formula; space group; case; method; E_strained − E_unstrained [meV/atom]; direction-averaged in-plane stress σ_ip (positive for tension) [GPa]
SnGeSi3; R3m; +2% biaxial strain in the (0001) plane; MACE-MPA-0 (machine-learned potential); 7.738; 2.553